Computed values

PET-OMAD-S (machine-learned potential) run on In₂NV₆ (Fm3̄m) finished: frequency of the lowest Γ-point optical mode (negative values denote imaginary frequencies) = 106.0 1/cm
BLYP run on cadmium sulfide (P3₁21) finished: frequency of the lowest Γ-point optical mode (negative values denote imaginary frequencies) = 25.64 1/cm
DFT (PBEsol) run on AgCuAl (Ama2) finished: frequency of the lowest Γ-point optical mode (negative values denote imaginary frequencies) = 81.87 1/cm, dimensionless electron–phonon coupling λel-ph = 0.294, mean free path of electrons at 300 K = 17.69 nm
r²SCAN+D3(BJ) run on Hf₃PtSe₈ (P3̄m1), -0.8% isotropic strain within the (0001) plane finished: frequency of the lowest Γ-point optical mode (negative values denote imaginary frequencies) = 15.30 1/cm
MACE-MPA-0 (machine-learned potential) run on Mg3AlGaO6 (R3m) finished: frequency of the lowest Γ-point optical mode (negative values denote imaginary frequencies) = 77.89 1/cm
DFT (PBEsol) run on Ca₂LaO₆Ta (C2/m) finished: frequency of the lowest Γ-point optical mode (negative values denote imaginary frequencies) = -38.64 1/cm, relative permittivity εr (electronic contribution, averaged over directions) = 4.510, orientationally averaged refractive index in the long-wavelength limit = 2.124
DFT (r2SCAN) run on Al₂As₄In₅P₃ (R3m), under +4.5% shear between [11̄00] and [0001] finished: frequency of the lowest Γ-point optical mode (negative values denote imaginary frequencies) = 28.25 1/cm
PET-OMAD-S+D3(BJ) (machine-learned potential) run on SnGeSe4 (C2/m), -1.5% biaxial strain in the (100) plane finished: frequency of the lowest Γ-point optical mode (negative values denote imaginary frequencies) = 60.02 1/cm
DFT (r2SCAN) run on SeTe₇Zn₈ (P3m1), -1% isotropic strain within the (101̄0) plane finished: frequency of the lowest Γ-point optical mode (negative values denote imaginary frequencies) = 20.98 1/cm
hybrid DFT (HSE06) run on AlInRaTe₄ (I222) finished: frequency of the lowest Γ-point optical mode (negative values denote imaginary frequencies) = 24.78 1/cm
DFT-LDA run on NbNi (P4/mmm) finished: frequency of the lowest Γ-point optical mode (negative values denote imaginary frequencies) = 187.6 1/cm
DFT (r2SCAN) run on beta-magnesium silver antimonide (P4/nmm), +2.25% isotropic strain within the (100) plane finished: frequency of the lowest Γ-point optical mode (negative values denote imaginary frequencies) = 30.00 1/cm
SevenNet-0 (machine-learned potential) run on Al₃CaSr₂ (P4/mmm) finished: frequency of the lowest Γ-point optical mode (negative values denote imaginary frequencies) = 65.54 1/cm
PET-MAD-S 1.6 (machine-learned potential) run on Pb₃Se₂Te (Imm2), fixed Hg₃Se₂Te cell finished: frequency of the lowest Γ-point optical mode (negative values denote imaginary frequencies) = 30.31 1/cm
DFT (r2SCAN) run on At₃Ga₂ (I4₁/amd) finished: frequency of the lowest Γ-point optical mode (negative values denote imaginary frequencies) = -46.65 1/cm
MACE-MPA-0 (machine-learned potential) run on GaAl3N2Bi2 (Cmm2) (remark: doubtful: it relaxed to a cell whose proportions differ from the given one's by over 8%) finished: frequency of the lowest Γ-point optical mode (negative values denote imaginary frequencies) = -100.9 1/cm
HSE06+D3 run on SeS (P1), -1.5% biaxial strain in the (010) plane finished: frequency of the lowest Γ-point optical mode (negative values denote imaginary frequencies) = 49.24 1/cm
DFT (PBEsol) run on scandium tantalate (I4̄m2), -2.25% uniaxial strain parallel to [001] finished: frequency of the lowest Γ-point optical mode (negative values denote imaginary frequencies) = 102.8 1/cm, lattice thermal conductivity at 300 K, averaged over x, y and z = 13.96 W/(m·K), basal-plane (⊥ c) lattice thermal conductivity at T = 300 K = 18.69 W/(m·K), average lattice thermal conductivity of the isotopically pure crystal at 300 K = 13.97 W/(m·K)
DFT (PBEsol) run on Mn2FeSi (F-43m) (remark: not the ground state; doubtful) finished: frequency of the lowest Γ-point optical mode (negative values denote imaginary frequencies) = 265.1 1/cm
DFT (r2SCAN) run on F₂LaS₂Sb (Pmn2₁), +1.5% isotropic strain within the (001) plane finished: frequency of the lowest Γ-point optical mode (negative values denote imaginary frequencies) = -86.11 1/cm, relative permittivity εr (electronic contribution, averaged over directions) = 5.678, orientationally averaged refractive index in the long-wavelength limit = 2.383
DFT (r2SCAN) run on BaNa₂SiTe₄ (I4̄2m), fixed Na₂BaSiSe₄ cell finished: frequency of the lowest Γ-point optical mode (negative values denote imaginary frequencies) = -25.34 1/cm
DFT (r2SCAN) run on BeS₄Zn₃ (P4̄3m), +1.6% uniaxial deformation along [001], cell otherwise fixed finished: frequency of the lowest Γ-point optical mode (negative values denote imaginary frequencies) = 97.55 1/cm, relative permittivity εr (electronic contribution, averaged over directions) = 5.307, orientationally averaged refractive index in the long-wavelength limit = 2.304, optical anisotropy Δn (ne − no) = 0.012
DFT (PBEsol) run on Al₂AsGaInN₃ (Cm) finished: frequency of the lowest Γ-point optical mode (negative values denote imaginary frequencies) = 118.7 1/cm
PET-OMat-S (machine-learned potential) run on Al₃Ni₄Zn (P4/mmm) finished: frequency of the lowest Γ-point optical mode (negative values denote imaginary frequencies) = 108.5 1/cm